Computed values

With PBEsol, we obtain for a neutral Ge vacancy in Sr3NiAl3Ge2 (P31m) (27-atom cell, from the pure elements) a formation energy of 0.94 eV.
Calculations on Cu substituting for Ni (5-fold site) in Ni2Ti2HfSi3 (Pm) (1/8 substitution) with HSE06 yield a density of states within about 0.4 eV of the Fermi level of 0.520 states/eV per atom.